{"compound": "amorphous InGaZnO₄ with one O atom replaced by F", "system": "fourfold-coordinated O site, originally 1.90 Å from Ga, 2.13 Å from Zn, 2.18 and 2.25 Å from two In", "method": "DFT (r2SCAN)", "remark": "a learned potential made the glass; not checked against measurements; one site in one model", "reaction energy of filling the O vacancy (negative if favourable) (from ½F2, charge 0 when empty and +1 when filled, Fermi level at the conduction band minimum) [eV]": -4.93, "reaction energy of filling the O vacancy (negative if favourable) (from ½F2, charge +2 when empty and +1 when filled, Fermi level at the conduction band minimum) [eV]": -4.62}
{"compound": "F on O's site in amorphous In-Ga-Zn oxide (In:Ga:Zn = 2:1:3)", "system": "at an O site originally bonded to Zn at 1.88 Å, Zn at 1.92 Å, In at 2.04 Å", "method": "DD-PBE0", "remark": "a learned potential made the glass; not checked against measurements; one site in one model", "reaction energy of filling the O vacancy (negative if favourable) (from ½F2, charge 0 when empty and +1 when filled, Fermi level at the conduction band minimum) [eV]": -3.86, "reaction energy of filling the O vacancy (negative if favourable) (from ½F2, charge +2 when empty and +1 when filled, Fermi level at the conduction band minimum) [eV]": -4.76}